[PET-MAD-S 1.6+D3(BJ) (machine-learned potential)] HgZnSeTe (R3m), (11-20) surface, 8.8 Å film: surface energy = 0.3 J/m2
[PBE+D3(BJ)] Ca2SbBr (P-6m2), (11-20) surface, 5.3 Å film (remark: doubtful: it includes the strain energy of another functional's geometry): surface energy = 0.4 J/m2
[vdW-DF2] HfZrO₄ (HZO) (I-4m2, tetragonal): volume = 15 Å³/atom
[rVV10] GeBiSbTe₄ (R3m, rhombohedral), atomically thin sheet, 1 layer thick: formation energy = -0.1 eV/atom
[GFN1-xTB (tight binding)] NbMo₂S₃Se₃ (P3m1, trigonal), neutral Mo-on-Nb antisite, supercell of 36 atoms: density of states within about 0.4 eV of the Fermi level = 0.318 states/eV per atom
[DFT (LDA)] Sn₂PtS₄Se₂ (P3m1, trigonal), Sb substitutional on Se (next to 3 Pt), 12.5% Sb doping (remark: doubtful: the moment doesn't fit the electron count, so bands are partly filled on this k-mesh): net spin moment of the cell = 0.679 μB, largest spin moment on one atom = 0.133 μB
[DFT-PBEsol] MgSc₂Ga₂ (P4/mbm, tetragonal), neutral Mg-on-Sc antisite, 30-atom supercell, referenced to the pure elements: formation energy = 1.0 eV
[LAK] cubic zirconium pyrophosphate (Pa-3, cubic) (remark: doubtful: it includes the strain energy of another functional's geometry): formation energy = -2.9 eV/atom